Calculated properties

We ran SCAN on hexagonal SrMgAl4 (P6/mmm) and found that its average DOS within approximately ±0.2 eV of the Fermi level is 0.418 states/eV per atom.
When Na2SnAs2 (P-3m1) is calculated with TPSS, the volume is 24.9 Å³/atom.